- Mg4Sc3Si8O24 (space group P2): DFT-r2SCAN per-atom electron population of the occupied Sc(3d) states 1.3, mean energy of the filled scandium 3d states measured from the Fermi level -6.69 eV, per-atom electron population of the occupied Si(3p) states 0.8, mean energy of the filled silicon 3p states measured from the Fermi level -9.65 eV, per-atom electron population of the occupied O(2p) states 4.9, mean energy of the filled oxygen 2p states measured from the Fermi level -7.97 eV
- ZrTi2NiPd3As4 (space group Pm): DFT-r2SCAN per-atom electron population of the occupied Zr(4d) states 3.1, mean energy of the filled zirconium 4d states measured from the Fermi level -3.02 eV, per-atom electron population of the occupied Ti(3d) states 2.9, mean energy of the filled titanium 3d states measured from the Fermi level -2.23 eV, per-atom electron population of the occupied Ni(3d) states 8.9, mean energy of the filled nickel 3d states measured from the Fermi level -2.09 eV
- La3Y2Ir2 (space group C2/m): DFT-r2SCAN per-atom electron population of the occupied La(5d) states 2.3, mean energy of the filled lanthanum 5d states measured from the Fermi level -1.94 eV, per-atom electron population of the occupied La(4f) states 0.2, mean energy of the filled lanthanum 4f states measured from the Fermi level -1.93 eV, per-atom electron population of the occupied Y(4d) states 1.8, mean energy of the filled yttrium 4d states measured from the Fermi level -1.76 eV
- Zr2N (space group P-3m1): DFT-r2SCAN per-atom electron population of the occupied Zr(4d) states 2.7, mean energy of the filled zirconium 4d states measured from the Fermi level -2.09 eV, per-atom electron population of the occupied N(2p) states 4.1, mean energy of the filled nitrogen 2p states measured from the Fermi level -4.96 eV
- Tl2LaCeSe4 (space group P2/m): r2SCAN+rVV10 per-atom electron population of the occupied Tl(6s) states 1.9, Tl 6s-band center vs. VBM (occupied states) -5.11 eV, per-atom electron population of the occupied Tl(6p) states 0.9, per-atom electron population of the occupied La(5d) states 1.7, per-atom electron population of the occupied La(4f) states 0.2, La 4f-band center vs. VBM (occupied states) -2.11 eV
- Ni4CuGa3 (space group P4/mmm): DFT-r2SCAN per-atom electron population of the occupied Ni(3d) states 8.9, mean energy of the filled nickel 3d states measured from the Fermi level -2.14 eV, per-atom electron population of the occupied Cu(3d) states 9.7, mean energy of the filled copper 3d states measured from the Fermi level -3.20 eV, per-atom electron population of the occupied Ga(4s) states 1.1, mean energy of the filled gallium 4s states measured from the Fermi level -7.82 eV
- NbRh6Ga5 (space group Immm): DFT-r2SCAN per-atom electron population of the occupied Ga(4p) states 2.1, mean energy of the filled gallium 4p states measured from the Fermi level -4.59 eV
- SrYNi2P2 (space group P63/mmc): DFT-r2SCAN per-atom electron population of the occupied Y(4d) states 2.1, per-atom electron population of the occupied Ni(3d) states 9.0, mean energy of the filled nickel 3d states measured from the Fermi level -1.82 eV, per-atom electron population of the occupied P(3p) states 4.2, mean energy of the filled phosphorus 3p states measured from the Fermi level -3.58 eV
- ZrZn2Ge (space group I4/mmm): DFT-r2SCAN per-atom electron population of the occupied Ge(4p) states 2.8, mean energy of the filled germanium 4p states measured from the Fermi level -3.16 eV
- Ta6WRu3 (space group P21/m): DFT-r2SCAN per-atom electron population of the occupied Ta(5d) states 3.9, mean energy of the filled tantalum 5d states measured from the Fermi level -2.83 eV, per-atom electron population of the occupied W(5d) states 5.1, mean energy of the filled tungsten 5d states measured from the Fermi level -2.54 eV, per-atom electron population of the occupied Ru(4d) states 7.3, mean energy of the filled ruthenium 4d states measured from the Fermi level -3.37 eV
- Y3Ag4Sn4 (space group Immm): DFT-r2SCAN per-atom electron population of the occupied Sn(5p) states 3.3, mean energy of the filled tin 5p states measured from the Fermi level -2.70 eV
- Mg3Ag2Bi (space group P4/mmm): DFT-r2SCAN per-atom electron population of the occupied Ag(4d) states 9.9, mean energy of the filled silver 4d states measured from the Fermi level -5.47 eV, per-atom electron population of the occupied Bi(6s) states 1.9, mean energy of the filled bismuth 6s states measured from the Fermi level -11.20 eV, per-atom electron population of the occupied Bi(6p) states 3.9, mean energy of the filled bismuth 6p states measured from the Fermi level -3.14 eV
- triplite manganese(II) phosphate fluoride: r2SCAN+U per-atom electron population of the occupied F(2p) states 5.8, F 2p-band center vs. VBM (occupied states) -4.82 eV
- Mg2Rh4InSn (space group P4/mmm): DFT-r2SCAN per-atom electron population of the occupied Rh(4d) states 8.7, mean energy of the filled rhodium 4d states measured from the Fermi level -2.37 eV, per-atom electron population of the occupied In(5s) states 1.2, mean energy of the filled indium 5s states measured from the Fermi level -6.61 eV, per-atom electron population of the occupied In(5p) states 2.4, mean energy of the filled indium 5p states measured from the Fermi level -3.49 eV
- Cs4H2BrF (space group Imma): r2SCAN+rVV10 per-atom electron population of the occupied Cs(5p) states 6.0, Cs 5p-band center vs. VBM (occupied states) -8.20 eV, per-atom electron population of the occupied H(1s) states 1.6, H 1s-band center vs. VBM (occupied states) -0.29 eV, per-atom electron population of the occupied Br(4p) states 5.8, Br 4p-band center vs. VBM (occupied states) -2.45 eV
- Y2InNpO8 (space group Cmmm): DFT-r2SCAN per-atom electron population of the occupied Np(6d) states 1.7, Np 6d-band center vs. VBM (occupied states) -3.41 eV, per-atom electron population of the occupied Np(5f) states 3.5, Np 5f-band center vs. VBM (occupied states) -2.06 eV, per-atom electron population of the occupied O(2p) states 4.7, O 2p-band center vs. VBM (occupied states) -1.81 eV
- CsPbScF6 (space group P312): DFT-r2SCAN per-atom electron population of the occupied Sc(3d) states 1.0, Sc 3d-band center vs. VBM (occupied states) -2.95 eV, per-atom electron population of the occupied F(2p) states 5.6, F 2p-band center vs. VBM (occupied states) -2.31 eV
- CdSnF6 (space group R-3): DFT-r2SCAN per-atom electron population of the occupied Cd(4d) states 9.9, Cd 4d-band center vs. VBM (occupied states) -4.03 eV, per-atom electron population of the occupied Sn(5s) states 0.5, Sn 5s-band center vs. VBM (occupied states) -5.44 eV, per-atom electron population of the occupied Sn(5p) states 0.6, Sn 5p-band center vs. VBM (occupied states) -2.75 eV
- layered perovskite KLaTiO4: DFT-r2SCAN per-atom electron population of the occupied K(3p) states 6.0, K 3p-band center vs. VBM (occupied states) -11.80 eV, per-atom electron population of the occupied La(5d) states 1.2, La 5d-band center vs. VBM (occupied states) -1.99 eV, per-atom electron population of the occupied La(4f) states 0.2, La 4f-band center vs. VBM (occupied states) -1.14 eV
- Ni5Rh4Ir (space group C2/m): DFT-r2SCAN per-atom electron population of the occupied Ni(3d) states 8.7, mean energy of the filled nickel 3d states measured from the Fermi level -2.25 eV, per-atom electron population of the occupied Rh(4d) states 8.3, mean energy of the filled rhodium 4d states measured from the Fermi level -3.12 eV, per-atom electron population of the occupied Ir(5d) states 7.9, mean energy of the filled iridium 5d states measured from the Fermi level -3.64 eV
- C4H7AgN2O3 (space group C2221): r2SCAN+rVV10 per-atom electron population of the occupied Ag(4d) states 9.8, Ag 4d-band center vs. VBM (occupied states) -2.20 eV, per-atom electron population of the occupied C(2p) states 2.2, C 2p-band center vs. VBM (occupied states) -5.90 eV, per-atom electron population of the occupied O(2p) states 4.7, O 2p-band center vs. VBM (occupied states) -3.63 eV
- Pd9InSb2 (space group P4/mmm): DFT-r2SCAN per-atom electron population of the occupied Sb(5s) states 1.6, mean energy of the filled antimony 5s states measured from the Fermi level -10.13 eV, per-atom electron population of the occupied Sb(5p) states 3.0, mean energy of the filled antimony 5p states measured from the Fermi level -5.13 eV
- GeO2 (germanium dioxide) (space group I4/m): DFT-r2SCAN per-atom electron population of the occupied Ge(4s) states 0.6, Ge 4s-band center vs. VBM (occupied states) -7.60 eV, per-atom electron population of the occupied Ge(4p) states 0.9, Ge 4p-band center vs. VBM (occupied states) -4.40 eV, per-atom electron population of the occupied O(2p) states 5.0, O 2p-band center vs. VBM (occupied states) -2.59 eV
- LiBaBiS3 (space group Pnma): DFT-r2SCAN per-atom electron population of the occupied Ba(5p) states 6.0, Ba 5p-band center vs. VBM (occupied states) -12.59 eV, per-atom electron population of the occupied Bi(6s) states 1.9, Bi 6s-band center vs. VBM (occupied states) -9.88 eV, per-atom electron population of the occupied Bi(6p) states 2.2, per-atom electron population of the occupied S(3p) states 5.1
- SrCuAlSe3 (space group P21/m): DFT-r2SCAN per-atom electron population of the occupied Cu(3d) states 9.8, Cu 3d-band center vs. VBM (occupied states) -2.35 eV, per-atom electron population of the occupied Al(3p) states 1.7, per-atom electron population of the occupied Se(4p) states 4.9, Se 4p-band center vs. VBM (occupied states) -3.43 eV
- Ca2Ni4Ge3Sb (space group P-4m2): DFT-r2SCAN per-atom electron population of the occupied Ni(3d) states 8.9, mean energy of the filled nickel 3d states measured from the Fermi level -2.04 eV, per-atom electron population of the occupied Ge(4s) states 1.6, mean energy of the filled germanium 4s states measured from the Fermi level -8.95 eV, per-atom electron population of the occupied Ge(4p) states 3.3, mean energy of the filled germanium 4p states measured from the Fermi level -3.31 eV
- CrMnCoSi (space group F-43m): DFT-r2SCAN per-atom electron population of the occupied Cr(3d) states 5.3, mean energy of the filled chromium 3d states measured from the Fermi level -2.58 eV, per-atom electron population of the occupied Mn(3d) states 5.7, mean energy of the filled manganese 3d states measured from the Fermi level -2.88 eV, per-atom electron population of the occupied Co(3d) states 7.9, mean energy of the filled cobalt 3d states measured from the Fermi level -2.38 eV
- La8Co2Ni (space group Cm): DFT-r2SCAN per-atom electron population of the occupied La(5d) states 2.3, mean energy of the filled lanthanum 5d states measured from the Fermi level -1.41 eV, per-atom electron population of the occupied La(4f) states 0.2, mean energy of the filled lanthanum 4f states measured from the Fermi level -1.32 eV, per-atom electron population of the occupied Co(3d) states 7.9, mean energy of the filled cobalt 3d states measured from the Fermi level -1.66 eV
- LiPb2Br6 (space group Pnnm): r2SCAN+rVV10 per-atom electron population of the occupied Pb(6s) states 1.9, mean energy of the filled lead 6s states measured from the Fermi level -6.68 eV, per-atom electron population of the occupied Pb(6p) states 1.5, per-atom electron population of the occupied Br(4p) states 5.4, mean energy of the filled bromine 4p states measured from the Fermi level -1.76 eV
- Ni3Cr2Sb(PO4)6 (space group R3): r2SCAN+U per-atom electron population of the occupied Sb(5p) states 1.1, mean energy of the filled antimony 5p states measured from the Fermi level -7.54 eV, per-atom electron population of the occupied P(3p) states 1.1, mean energy of the filled phosphorus 3p states measured from the Fermi level -5.65 eV, per-atom electron population of the occupied O(2p) states 5.1, mean energy of the filled oxygen 2p states measured from the Fermi level -3.56 eV
- Mg2VN3 (space group Cmc21): DFT-r2SCAN per-atom electron population of the occupied V(3d) states 3.1, V 3d-band center vs. VBM (occupied states) -2.91 eV, per-atom electron population of the occupied N(2p) states 4.5, N 2p-band center vs. VBM (occupied states) -2.13 eV
- ScIrGa4Al (space group P4/mmm): DFT-r2SCAN per-atom electron population of the occupied Ga(4p) states 2.1, mean energy of the filled gallium 4p states measured from the Fermi level -4.05 eV, per-atom electron population of the occupied Al(3p) states 2.1, mean energy of the filled aluminum 3p states measured from the Fermi level -3.83 eV